Simulation summary

La₂WN₄ (lanthanum tungsten nitride) in Fddd; r²SCAN+D3(BJ); lowest zone-center optical phonon frequency (negative if imaginary): 61.04 cm^-1; average ε∞: 6.510; long-wavelength index of refraction (isotropic average): 2.551